Computed values

gas-phase reaction HfCl3(NHMe) → HfHCl3 + HN=CH2 by transition-state theory on ωB97M-V//PBE0-D3(BJ) (remark: not checked against measurements; the saddle lies below the separated products) -> log10 of the HPL rate constant k∞ in s⁻¹ at 200 °C -7.9, log10 of the HPL rate constant k∞ in s⁻¹ at 300 °C -4.3, log10 of the HPL rate constant k∞ in s⁻¹ at 400 °C -1.7
Al(C2H5)3* + ScBr3* → Al(C2H5)3Br* + ScBr2* step on the (111) surface of Al3Sc with mixed Al/Sc termination by RPBE//rev-vdW-DF2 (remark: the saddle is only one stage's, and another may be higher; DFT didn't follow the whole path) -> activation barrier with respect to the separately adsorbed reactants 1.41 eV
an isolated pair of neutral Sc and W atoms, lowest electronic state found, head-on collision, by centre-of-mass energy by scalar-relativistic Hartree-Fock (remark: not checked against measurements) -> r_min at 300 eV 0.845 Å, r_min at 1000 eV 0.618 Å, r_min at 3000 eV 0.4403 Å
gaseous MoCl2(NH2)3 by PBE0-D3(BJ) -> central-atom-to-ligand Mo-Cl distance 2.335 Å, d_min(Mo-N), central atom to ligand 1.885 Å, longest Mo–N distance from central atom to ligand 1.927 Å, IAO atomic charge at the Mo centre 1.44 e, QTAIM atomic charge q(Mo) at the central atom 2.25 e
hexagonal Ru [P6_3/mmc], solute element Mo at the (0001)-oriented free surface, B ledge (close-packed, triangular-microfacet riser) in an alternating A/B step train on the (01-19) vicinal plane, not reconstructed, 10.5 Å mean terrace width, one Mo for each 8.1 Å of ledge, vs. Mo occupying an outermost-layer Ru lattice site in the middle of the terrace by r²SCAN+rVV10 on rescaled PBEsol geometries (remark: not checked against measurements) -> substitutional site energy at a step-edge Ru position 0.03 eV, E_site (solute replacing top-layer Ru at the step foot) -0.17 eV, site energy of the solute adsorbed at the step, with a bulk reservoir for the extra ruthenium atom 0.67 eV, terrace adatom site energy E_site (bulk reference for the extra host Ru atom) 1.45 eV
IrAl [Pm-3m], interstitial Cl by r²SCAN + defect scattering theory (remark: not checked against measurements; may not be converged with the cell's size; spin-orbit coupling would change it) -> residual resistivity increase per at.% of defects, dilute limit 31.4 μΩ cm per at.%
gaseous HfCl3(OH), name: trichloro(hydroxo)hafnium by CCSD(T)//ωB97X-D3(BJ) (remark: not checked against measurements) -> vertical ionization energy 11.74 eV, adiabatic ionization energy 11.17 eV, electron affinity E(optimized neutral) − E(optimized anion) 0.65 eV, vertical detachment energy of the anion 2.10 eV
amorphous SiO2 with 4.1×10¹⁴ OH/cm², inhibitor layer of butylamine (bound by BuNH2 + OH* → C4H10N* + H2O), in-plane cell area 1.45 nm² by HSE06-D3(BJ)//r²SCAN+rVV10 (remark: r2SCAN+rVV10 missed its lab check on layers' densities and losses; one patch of a glass that a learned potential made; the full layer is unfavourable at 200 °C and 100 Pa; the slab has a lower form; this layer may not form) -> maximum coverage before sites run out or added molecules gain over 0.6 eV less than the first 3.4 molecules per nm²
gas-phase DEA channel InBr3(C2H4) + e⁻ → InBr3⁻ + C2H4 by B2GP-PLYP-D3(BJ)//ωB97X-D3(BJ) (remark: not checked against measurements) -> thermochemical onset at 0 K -1.88 eV
β-Si3N4, native N interstitial, spin-polarized, total moment 1 μB at charge state -2 and 0 μB at charge state -3, not the lowest-energy structure but a metastable one at charge state -3 by HISS (remark: one charge is never the lowest (negative U); this method missed its lab check) -> transition level ε(2−/3−) measured from the VBM 4.58 eV, transition level ε(2−/3−) measured down from the CBM 2.04 eV
amorphous HfO2 with 6.7×10¹⁴ OH/cm², reaction MoCl5 → MoCl4* + Cl* at a full inhibitor layer of acetic acid (bound by AcOH + OH* → C2H3O2* + H2O; 6.7 per nm²), less one molecule per cell,, in-plane cell area 1.19 nm² by r²SCAN+rVV10 (remark: not checked against measurements; a higher saddle may lie on the way; an unconfirmed saddle; one patch of a glass that a learned potential made) -> E_TS − E(separated reactants) 2.15 eV, activation barrier relative to the adsorbed state 3.64 eV, change in transition-state energy on inhibition, inhibited minus uninhibited, most favourable site on each surface 4.73 eV
non-crystalline InGaZnO4, O atom (bonded to 3 In and 1 Zn; 3.45 Å from the defect) at interstitial H (charge +1; as a hydroxyl; nearest metals In at 2.5 Å, In at 2.7 Å, In at 2.7 Å, Ga at 2.7 Å and Ga at 2.8 Å) by DFT-r2SCAN (remark: not checked against measurements; a learned potential made the glass; without the cell's charged background, about 0.2 eV higher per unit of positive charge; with the core hole its sign may differ) -> initial-state O 1s core-level shift (CLS) from the mean O binding energy in the defect-free film -0.25 eV, defect-induced initial-state shift in the O 1s binding energy of the same atom 0.15 eV
initially clean Ge(100)-p(2×2) with buckled dimers after adsorption of 3.1 HF molecules per nm², 1.28 nm² slab cell by HSE06//r²SCAN+rVV10 (remark: r2SCAN+rVV10 missed its lab check on level shifts) -> shift of the vacuum level from the unmodified surface, relative to the potential deep in the slab 1.10 eV
solid Os(C7H10)(C6H6) (C7H10 has SMILES CC1=CCCC=C1), molecular crystal, space group P212121, 4 formula units per primitive cell, hypothetical packing copied from the Ru analogue by r²SCAN-D4//rev-vdW-DF2 (remark: the same calculation in rev-vdW-DF2 missed its lab check on differences between like compounds) -> electronic sublimation energy (no vibrational corrections) 93.3 kJ mol⁻¹, approximate solid-to-gas enthalpy change at 298 K (static energy change − 2RT) 88.3 kJ mol⁻¹, van der Waals (D4) contribution to the static-lattice sublimation energy 61.3 kJ mol⁻¹
YPd [Cmcm], (010) top surface, current along [100], single crystal with fully diffuse surfaces by r²SCAN + a Boltzmann size-effect model (remark: not checked against measurements; its bulk resistivity comes from a calculation that missed its lab check) -> film resistivity ρ at t = 5 nm, T = 295 K 21.2 μΩ cm, film resistivity ρ at t = 10 nm, T = 295 K 18.2 μΩ cm, film resistivity ρ at t = 20 nm, T = 295 K 16.7 μΩ cm
reaction SiHClBrI(g) → SiHClBr(g) + I(g) by ωB97M-V//ωB97X-D3(BJ) (remark: not checked against measurements) -> bond dissociation energy at 0 K 3.08 eV
gas-phase ion-pair formation e⁻ + ZrF4(NHMe2) → ZrF3(NHMe2)⁺ + F⁻ + e⁻ by ωB97M-V//ωB97X-D3(BJ) (remark: not checked against measurements) -> thermochemical onset at 0 K 9.10 eV
non-crystalline In–Ga–Zn oxide with [In]:[Ga]:[Zn] = 3:1:1, O atom (bonded to 2 In and 1 Ga; 3.14 Å from the defect) at interstitial H (charge +1; as a hydroxyl; nearest metals Ga at 2.6 Å, In at 2.6 Å, In at 2.6 Å, In at 3.0 Å and Zn at 3.2 Å) by LAK on r²SCAN geometries (remark: such values missed their lab check; a learned potential made the glass) -> ¹⁷O quadrupolar coupling constant C_Q 4.74 MHz
a free-standing (001) film of 6 cation layers cut from polar orthorhombic (Pca21) ZrO2, polar axis c, 1×2 cell, with 2 × (OH⁻ added on the positive face and H⁺ added on the negative face), doped with 1 Al for Zr and 1 interstitial H per 53 Å² cell, dopants in the middle layers by PBEsol on r²SCAN+rVV10 geometries (remark: not checked against measurements; sensitive to the arrangement of H; its sign can depend on which middle layer the dopants took) -> change in the vacuum level difference across the slab relative to the undoped slab (positively polarised face minus negatively polarised face) 0.13 eV
an adlayer of SiF on Si-terminated ZrSi2(021) (axes c < a < b), 0.92 nm² cell by optB88-vdW//rev-vdW-DF2 (remark: not checked against measurements; the surface itself rearranges) -> mean energy of formation per adspecies at a surface density of 12.0 nm⁻², relative to HF(g), SiH4(g) and H2(g) -1.16 eV
Os [P63/mmc], free-standing 1.78 nm thick (11-20) film, 13 atomic layers by DFT-r2SCAN (remark: the relaxation wasn't fully converged; magnetic here, unlike the bulk, perhaps spuriously; functionals differ widely on its moments) -> N(E_F) 0.748 states/(eV atom)
surface reaction CH2CC* + O* ⟶ CHCC* + OH* on the Ni(111) slab by rev-vdW-DF2 -> stretched C-H bond length in the TS geometry (bond breaking) 1.55 Å, transition-state H–O distance for the bond being formed 1.15 Å, magnitude of the imaginary frequency at the transition state in the rigid-slab approximation 1189 1/cm, Bader charge on the adsorbate in the transition state (net) -1.35 e, ΔZPE‡ (forward) -0.18 eV
gas-phase oxygen transfer Pt(CH3)2(cod) + N2O → PtO(CH3)2(cod) + N2, cod: 1,5-cyclooctadiene by transition-state theory with Eckart tunneling on PW6B95-D3(BJ)//ωB97X-D3(BJ) (remark: the same calculation in ωB97M-V missed its lab check on rates) -> log10(k_∞/cm³ molecule⁻¹ s⁻¹) at 100 °C -40.9, log10(k_∞/cm³ molecule⁻¹ s⁻¹) at 200 °C -34.9, log10(k_∞/cm³ molecule⁻¹ s⁻¹) at 300 °C -31.0, log10(k_∞/cm³ molecule⁻¹ s⁻¹) at 400 °C -28.2
amorphous ternary oxide containing gallium and zinc in a mole ratio of 5 to 1, O vacancy (charge +1; the missing O was bonded to 3 Ga; nearest metals Ga at 1.8 Å, Ga at 1.9 Å, Ga at 2.9 Å, Zn at 3.7 Å and Ga at 3.7 Å) by LAK on r²SCAN geometries (remark: not checked against measurements; a learned potential made the glass; this form is never the stable one in HSE06) -> root-mean-square width of the entire electron spin resonance spectrum arising from indium, gallium and hydrogen hyperfine interactions 127.4 mT, overall ESR hyperfine broadening from In, Ga and H nuclei (standard deviation σ, single dominant nucleus excluded) 12.3 mT, spin delocalization (participation ratio, fraction of the ~170-atom cell) 0.027
gas-phase dissociative ionization e⁻ + AlEtCl2 → AlCl2⁺ + C2H5 + 2 e⁻ by PBE0-D3(BJ)//ωB97X-D3(BJ) (remark: not checked against measurements) -> thermochemical onset at 0 K 11.11 eV
the reaction PO* → O* + P* on Ru/Si-terminated CsCl-type RuSi(110) by RPBE//rev-vdW-DF2 -> barrier height from the adsorbed reactant to the transition state 0.96 eV
As in place of one Si atom 2.6 Å below the Si/Ti-terminated Ti5Si3(0001) surface by BEEF-vdW on rescaled rev-vdW-DF2 geometries (remark: the same calculation in rev-vdW-DF2 missed its lab check on pure metals) -> substitution energy of As for Si (As referenced to gas-phase AsH3 minus 3/2 H2, Si to solid Si) -0.99 eV, solute segregation energy (zero at the corresponding site 5.1 Å deep, negative where this site is more stable) 0.02 eV
gas-phase reaction InH2(iBu) → InH2 + iBu by a collision-limit estimate on CCSD(T)//PBE0-D3(BJ) (remark: not checked against measurements) -> log10(k∞,max/s⁻¹) at 200 °C -9.6, log10(k∞,max/s⁻¹) at 300 °C -4.6, log10(k∞,max/s⁻¹) at 400 °C -1.1
electron-attachment-induced cleavage of vapor-phase H2NO into neutral HNO and the atomic hydrogen anion by PBE0-D3(BJ)//ωB97X-D3(BJ) (remark: not checked against measurements) -> thermochemical onset at 0 K 2.36 eV
Σ29 (423)[11-2] symmetric tilt grain boundary in fcc Al by PBEsol + Landauer transport (remark: the same calculation in r2SCAN missed its lab check) -> areal resistance 0.363 fΩ m², mean electron reflectance 34.9 %, Landauer conductance per unit area 0.9603 ×10¹⁵ S/m²
SiMe3(NMe2) adsorbed on hydroxylated wurtzite ZnO(0001), with 5.6 bridging OH per nm², coverage 0.92 per nm², intact by rev-vdW-DF2//r²SCAN+rVV10 (remark: not checked against measurements; the slab has an unscreened polarization field; a bond of the surface opens) -> adsorption energy E_ads (negative = exothermic) -0.69 eV
wurtzite GaN with Sb on 16.7% of the cation sites, stress-free, one quasi-random Ga40Sb8N48 cell, single domain by DFT-HSE06 (remark: not checked against measurements) -> second-order elastic constant C11 292 GPa, second-order elastic constant C12 105 GPa, second-order elastic constant C13 92 GPa, second-order elastic constant C33 313 GPa, second-order elastic constant C44 81 GPa